According to r2SCAN+U, LiPuO4 (space group P2_1/c, monoclinic) has a shortest Pu–O bond length of 1.81 Å and a shortest Li–O bond length of 2.00 Å.

According to DFT-r2SCAN, Ti8CoGa2 (space group Immm, orthorhombic) has a shortest Ti–Co bond length of 2.35 Å, a shortest Ti–Ga bond length of 2.76 Å and a NN Ti–Ti separation of 2.81 Å.

According to r2SCAN+rVV10, C6H11Cd2Cl5N2O3 (space group P-1, triclinic) has a shortest Cd–Cl bond length of 2.53 Å.

At the r2SCAN+rVV10 level, C10H15Cl2N3Zn (space group P-1, triclinic) shows a shortest H–C bond length of 1.08 Å, a shortest N–C bond length of 1.27 Å, a shortest N–Zn bond length of 2.10 Å and a shortest Zn–Cl bond length of 2.27 Å.

According to r2SCAN+rVV10, BiSb (bismuth antimonide) (space group Pmma, orthorhombic) has a NN Sb–Sb separation of 2.90 Å and a NN Bi–Bi separation of 3.02 Å.

According to DFT-r2SCAN, MgZrMo3O12 (zirconium magnesium molybdate) (space group Pna2_1, orthorhombic) has a shortest Mo–O bond length of 1.73 Å, a shortest Mg–O bond length of 2.05 Å and a shortest Zr–O bond length of 2.05 Å.

According to DFT-r2SCAN, LaScMnGe2 (space group I-4m2) has a NN Ge–Ge separation of 2.61 Å, a shortest Mn–Ge bond length of 2.70 Å, a shortest Sc–Ge bond length of 2.70 Å and a shortest La–Ge bond length of 3.32 Å.

At the r2SCAN+rVV10 level, La2ZnS4 (space group Pnma, orthorhombic) shows a shortest Zn–S bond length of 2.29 Å and a shortest La–S bond length of 2.85 Å.